Simulation summary

cleavage of bromine from surface-bound AlBr₂, with AlBr and Br both staying adsorbed, on Al₃Ti(110) terminated by aluminum
functional: harmonic transition-state theory on optB88-vdW//rev-vdW-DF2
remark: the same calculation in rev-vdW-DF2 missed its lab check on barriers
log10 of the forward rate constant in s⁻¹ (200 °C): 9.2
log10 of the forward rate constant in s⁻¹ (300 °C): 9.8
log10 of the forward rate constant in s⁻¹ (400 °C): 10.2
log10 of the backward rate constant in s⁻¹ (300 °C, per site at unit coverages): 12.4

single-layer In₂S₃ with an α-In₂Se₃-type structure, at -4% biaxial strain, in a form with sixfold metals and the middle anion centred (AbCaB), on the polar form's lattice
functional: LDA
remark: not checked against measurements
energy relative to the polar form: -154.25 meV per 5-atom cell

wurtzite Al₀.₇₅Sc₀.₂₅N doped with 4.17% La on the cation sites, fully relaxed, one Al₃₄Sc₁₂La₂N₄₈ SQS, lowest unconstrained polarization switching pathway found for 48 f.u.
functional: HSE06 on r2SCAN+rVV10 geometries
remark: not checked against measurements
switching barrier: 65.3 meV per formula unit

a-SiO₂ with an OH site density of 4.1 sites/nm², reaction O-H* + HfCl4 → O-HfCl3* + HCl at a full inhibitor layer of trimethoxy(propyl)silane (bound by Si(nPr)(OMe)3 + H* → SiC5H13O2* + CH4O; 2.8 per nm²), 1.45 nm² periodic slab model
functional: optB88-vdW//r2SCAN+rVV10
remark: not checked against measurements; an unconfirmed saddle; one patch of a glass that a learned potential made; the slab has a lower form
transition-state energy (relative to the separated reactants): 0.13 eV
activation barrier (from the adsorbed state): 1.14 eV
shift of the transition-state energy by the inhibitor (inhibited less uninhibited surface, each at its best site): 0.83 eV

amorphous InGaZnO4 of low density (4.75 g/cm³), O atom (bonded to 2 In and 1 Zn; 4.00 Å from the defect) at interstitial H (charge -1; as a hydroxyl; nearest metals Zn at 2.5 Å, In at 2.7 Å, In at 2.7 Å, Ga at 2.9 Å and Ga at 3.6 Å)
functional: HSE06 on r2SCAN geometries
remark: such values missed their lab check; a learned potential made the glass; it may ionize in a larger cell; metals trap two of the electrons, and in HSE06 such forms are almost never as stable as charge +1
quadrupole coupling C_Q of ¹⁷O: 4.37 MHz

the reaction SiBr2I* → SiBrI* + Br* on Si-terminated Mo3Si(110)
functional: RPBE//rev-vdW-DF2
remark: not checked against measurements
reaction energy (each species adsorbed separately): 0.03 eV

polar o-HfO₂ co-doped on the cation sublattice with In (3.12%) and Nb (3.12%), 0 GPa, one Hf₃₀InNbO₆₄ quasirandom supercell, spatially uniform +P to −P switching, cross-plane oxygen motion through Pbcm
functional: r2SCAN+rVV10
remark: this method missed its lab check; real films switch at far lower fields
intrinsic coercive field from the path's steepest slope (forward): 17.6 MV/cm
intrinsic coercive field from the path's steepest slope (backward): 17.8 MV/cm

a-TiO₂ with an OH site density of 4.1 sites/nm², TiCl4 adsorbed on a full inhibitor layer of butanethiol (bound by BuSH + OH* → C4H9S* + H2O; 2.7 per nm²), less one molecule per cell,, 1.46 nm² supercell, gas pressure 10 Pa
functional: transition-state theory on optB88-vdW//r2SCAN+rVV10
remark: not checked against measurements; one patch of a glass that a learned potential made; with estimated vibrations
log10 of the equilibrium fractional coverage by the intact molecule, ignoring reactions (250 °C): 0.0

pre-reaction complex of the gas-phase ligand exchange MoI₄ + AlH(CH₃)₂ → MoHI₃ + Al(CH₃)₂I, total spin 1
functional: ωB97M-V//ωB97X-D3(BJ)
remark: not checked against measurements
enthalpy at 298 K relative to the separated reactants: -22.9 kJ/mol

SiHCl₃ adsorption complex on clean Ru(0001), coverage 0.99 per nm², reacted: split into SiCl2 (on Ru), H (on Ru) and Cl (on Ru), 1 Si-H and 1 Si-Cl bonds opened
functional: rev-vdW-DF2
remark: the same calculation in r2SCAN+rVV10 missed its lab check; other products may be lower
reactive adsorption energy from the gas (negative if exothermic): -3.46 eV

freestanding ZrO₂ membrane with (110) faces and 4 cation layers, derived from the centrosymmetric Pbcn polymorph, planes indexed using lattice constants 5.0, 5.6, 5.2 Å, after adsorption of 2 H₂O on each face of the 39 Å² cell
functional: LDA on r2SCAN+rVV10 geometries
remark: not checked against measurements
energy of the crystal that it was cut from relative to the bulk monoclinic (P21/c) phase: 198.1 meV per cation

the gas-phase dissociation GeCl4(NHMe2)⁺ (in loosely held pieces) → GeCl3(NHMe2)⁺ + Cl
functional: ωB97M-V//ωB97X-D3(BJ)
remark: not checked against measurements
dissociation energy at 0 K: 1.23 eV